Simulation summary

| Compound | System | Method | Remark | Result |
|---|---|---|---|---|
| ZrCp(NMe2)3 adsorbed on fluorinated wurtzite ZnO(10-10), with 11.9 F per nm² | coverage 0.50 per nm², intact | r²SCAN+rVV10 | the surface is metastable, as it has a lower form; a bond of the surface opens | shortest bond from adsorbate Zr to surface F 2.21 Å; shortest bond from adsorbate N to surface Zn 1.93 Å; largest change in Zr-N bond length on adsorption 0.290 Å; largest change in Zr-C bond length on adsorption -0.055 Å; largest change in C-N bond length on adsorption 0.035 Å |
| ZrCl4 adsorbed on the fluorinated m-HfO2(-111) surface with a surface F density of 18.3 nm⁻² | coverage 0.76 per nm², intact | r²SCAN+rVV10 | partly dissociated, with a bond stretched by over 18%; the surface is metastable, as it has a lower form | shortest bond from adsorbate Zr to surface F 2.17 Å; shortest bond from adsorbate Cl to surface Hf 2.53 Å; largest change in Zr-Cl bond length on adsorption 0.516 Å |